* HfZr2Ta2Al2Si [Cmcm], (210) surface: r²SCAN electron work function 4.1 eV
* rhombohedral Co$_4$Pd(01$\bar{1}$5) slab [R$\bar{3}$m]: r²SCAN+rVV10 electron work function 5.0 eV
* Nb2MnB4 [Immm], (112) surface: r²SCAN electron work function 4.3 eV
* hexagonal hafnium(III) nitride (HfN) [P6$_3$/mmc], (10$\bar{1}$2) facet: r²SCAN electron work function 3.9 eV; vs experimental value: HfN (Fm-3m): work function = 3.7 eV
* monoclinic iron ditelluride (FeTe$_2$) [C2/m], (001) facet: r²SCAN+rVV10 electron work function 5.0 eV
* MoFe3Al6Si2 [C222], (011) surface: r²SCAN electron work function 4.5 eV
* Ni3CuAl4 [P4/mmm], (110) surface, no spin: r²SCAN electron work function 4.8 eV
* tetragonal MnFeN$_2$(110) slab [I$\bar{4}$2d]: r²SCAN electron work function 4.5 eV